Calculated properties

Crystal	Symmetry	System	Method	Remark	Surface energy [J/m2]	observed
Y3Sn7	Cmmm	(100)-oriented surface, thickness t = 8.7 Å	HSE06	doubtful: it includes the strain energy of another functional's geometry	0.76	-
Sr2Nb2O7	C2/m	(110)-oriented surface, thickness t = 5.6 Å	rMS-RPBEl	doubtful: it includes the strain energy of another functional's geometry	0.37	-
La3P2S	P-3m1	(11-20) surface, 6.3 Å film	PBEsol	-	1.32	-
Mg2PdSn2	I4_1/amd	(001)-oriented surface, thickness t = 9.8 Å	vdW-DF2	doubtful: it includes the strain energy of another functional's geometry	0.30	-
AgCuAl2Te4	I-42m	(100)-oriented surface, thickness t = 9.1 Å	N12	doubtful: it includes the strain energy of another functional's geometry	0.67	-
Ta4SiSe8	F-43m	(001)-oriented surface, thickness t = 5.2 Å	PBEsol	-	0.42	-
bcc V	-	(111)-oriented surface, thickness t = 7.7 Å	r2SCAN	-	2.94	V (bcc, Im-3m): mean surface energy 2.5 J/m²
MgCd2Se3	P-3m1	(10-10)-oriented surface, thickness t = 13.7 Å	PET-OMAD-S (machine-learned potential)	-	0.59	-